Computed values

r2SCAN meta-GGA predicts that ScCo2Ga3 [P6/mmm] has a plasma frequency ωp of 2.59 eV, an rms band velocity at the Fermi level of 2.37 ×10⁵ m/s, a product of resistivity and mean free path of 20.4 ×10⁻¹⁶ Ω m², a min. plasma freq. of 2.22 eV, an ωp,max of 3.20 eV and a ρλ along the most favorable axis of 16.2 ×10⁻¹⁶ Ω m².
r2SCAN meta-GGA predicts that Hf2MoAl [P4/mmm] has a plasma frequency ωp of 4.29 eV, an rms band velocity at the Fermi level of 5.07 ×10⁵ m/s, a product of resistivity and mean free path of 14.0 ×10⁻¹⁶ Ω m², a min. plasma freq. of 3.45 eV, an ωp,max of 4.65 eV and a ρλ along the most favorable axis of 11.9 ×10⁻¹⁶ Ω m².